DFT results

| formula | symmetry | theory | permittivity at 633 nm (ε1) | permittivity at 633 nm (ε2) |
|---|---|---|---|---|
| Pt2HfAl | P63/mmc | DFT (r2SCAN) | 7.0 | 12 |
| Nb3InC | Cmcm | DFT (r2SCAN) | 2.9 | 21 |
| La4YC10 | Fmmm | DFT (r2SCAN) | -5.1 | 0.88 |
| Ta3P | No. 86 | DFT (r2SCAN) | 3.7 | 25 |
| LaNi3Cu2 | No. 65 | DFT (r2SCAN) | -8.2 | 25 |
| Ca2Au3Sb | No. 25 | DFT (r2SCAN) | -0.07 | 14 |
| ScTaSn | No. 129 | DFT (r2SCAN) | 1.5 | 23 |
| Mg3Pd3Ga2 | No. 63 | DFT (r2SCAN) | -15 | 10 |
| SrMg2Au4Zn | No. 166 | DFT (r2SCAN) | -10 | 25 |
| V3FeRu4 | No. 166 | DFT (r2SCAN) | 6.5 | 37 |
| SrIn4Ga2 | No. 65 | DFT (r2SCAN) | -21 | 27 |
| Ti2Ni4Ga3 | No. 12 | DFT (r2SCAN) | 11 | 20 |
| CaPd6Sn6 | No. 71 | DFT (r2SCAN) | -1.9 | 21 |
| NaHg6F12 | No. 148 | DFT (r2SCAN) | 1.4 | 0.18 |
| CaPt5As2 | No. 71 | DFT (r2SCAN) | 1.8 | 19 |
| Mg2NiSn2 | C2/m | DFT (r2SCAN) | 3.8 | 20 |